Calculated properties

interstitial hydrogen near the interface between amorphous Y2O3 and the underlying amorphous SiO2, 5.6 Å into amorphous Y2O3 from interface 2, bonded to 1 O + 1 Y at charge +1 and to 4 Y at charge -2
functional: hybrid DFT (HSE06)
remark: one site in one model; a metastable level; the H stays a proton, with its electrons on the stack's own atoms; its depth differs with its charge; this method missed its lab check; includes rebonding
vertical CTL (0 → -1) referenced to the VBM of a-Y2O3: 5.29 eV
Franck-Condon relaxation energy in charge state -1 after the vertical transition from 0: 3.49 eV
vertical CTL (-1 → 0) referenced to the VBM of a-Y2O3: -0.22 eV
Franck-Condon relaxation energy in charge state 0 after the vertical transition from -1: 2.02 eV
1D configuration coordinate offset ΔQ, charge states 0/-1: 6.1 amu^½ Å